Calculated properties

We ran LAK on r2SCAN geometries on an O atom (bonded to 2 In and 2 Zn; 3.62 Å from the defect) at interstitial H (charge -1; as H on metal; nearest metals Ga at 1.6 Å, Zn at 2.0 Å, Ga at 2.7 Å, Ga at 2.8 Å and Zn at 3.0 Å) in non-crystalline InGaZnO4 formed by cooling at 3 kelvin per picosecond (remark: such values missed their lab check; a learned potential made the glass; usually not the lowest form at this charge) and found that its NQCC C_Q for ¹⁷O is -2.19 MHz.

When the elementary step CH3NCH2* + * → CH3NCH* + H* on NbSi2(10-12) with Si termination is calculated with r2SCAN+rVV10//rev-vdW-DF2 (remark: not checked against measurements), the ΔEr (each adsorbed species calculated separately) is -0.13 eV.

When the reaction O-H* + HfCp(NMe2)3 → O-Hf(C5H5)(NMe2)2* + HNMe2 (HfCp(NMe2)3 = (cyclopentadienyl)tris(dimethylamido)hafnium) at a full inhibitor layer of methanethiol (bound by MeSH + OH* → CH3S* + H2O; 3.3 per nm²), less one molecule per cell, on amorphous HfO2 with 6.7 OH per nm² (1.19 nm² cell) is calculated with HSE06-D3(BJ)//r2SCAN+rVV10 (remark: not checked against measurements; a spectator ligand has slipped on or left its metal; one patch of a glass that a learned potential made), the adsorbed-product state energy with respect to the isolated reactants is -1.63 eV.

We ran HSE06 on r2SCAN geometries on an O atom (bonded to 3 In and 1 Zn; 3.38 Å from the defect) at interstitial H (charge -1; as a hydroxyl; nearest metals Zn at 2.5 Å, Ga at 2.8 Å, In at 2.8 Å, In at 3.0 Å and In at 3.0 Å) in amorphous In-Ga-Zn-O (In:Ga:Zn = 2:1:1) (remark: such values missed their lab check; a learned potential made the glass; it may ionize in a larger cell; metals trap two of the electrons, and in HSE06 such forms are almost never as stable as charge +1) and found that its NQCC C_Q for ¹⁷O is -2.62 MHz.

When the gas-phase dissociative ionization e⁻ + Mg(OMe)2 → Mg(OMe)⁺ + OCH3 + 2 e⁻ is calculated with B2GP-PLYP-D3(BJ)//ωB97X-D3(BJ) (remark: not checked against measurements), the thermodynamic threshold energy at 0 K is 11.43 eV.

We ran r2SCAN with semicore states on an O atom (bonded to 1 Ga and 2 Zn at 1.82 to 1.93 Å) in non-crystalline Ga-Zn oxide of metal composition Ga:Zn = 2:1 (defect-free quenched configuration #1) (remark: such values missed their lab check; a learned potential made the glass) and found that its NQCC C_Q for ¹⁷O is 4.82 MHz.

We ran DD-r2SCAN on a nearest-neighbor Ge_{Ga}–v_{N} pair in GaN (ground-state structure at each charge state q) (remark: the pair may not be bound; its two charges lie on unlike sites or axes; not checked against measurements) and found that its ε(1+/2+) − Ev is 2.36 eV, its pressure coefficient of ε(+2/+1) − EV is -13 meV/GPa and its pressure derivative of the (+2/+1) level depth below the conduction-band minimum is 50 meV/GPa.

We ran r²SCAN on an O atom (bonded to 1 In, 2 Ga and 1 Zn; 2.80 Å from the defect) at an O vacancy holding one H (charge +1; as H on metal; the missing O was bonded to 2 Ga and 1 Zn; nearest metals Ga at 1.8 Å, Zn at 2.1 Å, Ga at 2.3 Å, Zn at 2.9 Å and In at 3.2 Å) in amorphous In-Ga-Zn-O (In:Ga:Zn = 2:1:2) (remark: not checked against measurements; a learned potential made the glass; without the cell's charged background, about 0.2 eV higher per unit of positive charge; with the core hole its sign may differ) and found that its O 1s binding energy shift in the initial-state approximation, relative to the O mean in the pristine film is 0.79 eV and its ΔEB(O 1s, initial state) with respect to the same site in the defect-free cell is -0.10 eV.

When a Ga atom (bonded to 5 O; 3.13 Å from the defect) at an O vacancy holding one H (charge -1; as H on metal; the missing O was bonded to 3 Ga; nearest metals Ga at 1.6 Å, Ga at 1.8 Å, Ga at 2.1 Å, Ga at 3.4 Å and Ga at 3.4 Å) in amorphous Ga-Zn oxide (Ga:Zn = 5:1) is calculated with r²SCAN (remark: such values missed their lab check; a learned potential made the glass; metals trap two of the electrons, and in HSE06 such forms are almost never as stable as charge +1), the ⁷¹Ga C_Q is 8.7 MHz and the quadrupolar asymmetry parameter ηQ is 0.58.

When lanthanum–titanium co-doped tetragonal Hf0.5Zr0.5O2 (P42/nmc), on 12.5% and 6.25% of cation sites respectively, with 3.12% of O sites vacant as compensation (σ = 0, single SQS configuration, Hf13Zr13La4Ti2O62) is calculated with r2SCAN+rVV10 (remark: the tetragonal cell is distorted, and is tetragonal only on average), the ECN(Ti) is 4.6, the mean bond length at Ti sites is 1.902 Å, the ECN(O) is 3.2 and the mean bond length at O sites is 2.142 Å.

We ran CCSD(T)//ωB97X-D3(BJ) on the loss of H2O from NiCl2(OH2) to give NiCl2 in the gas phase (remark: not checked against measurements) and found that its dissociation energy at 0 K is 0.78 eV.

When Cu substituting for Al at the Σ3 (112)[1-10] symmetric tilt grain boundary in L12 Al3Sc (one solute atom per 1.64 nm²) is calculated with RPBE (remark: not checked against measurements), the impurity segregation energy at the most favourable site with respect to a substitutional lattice site in bulk Al3Sc (negative = exothermic) is 0.02 eV.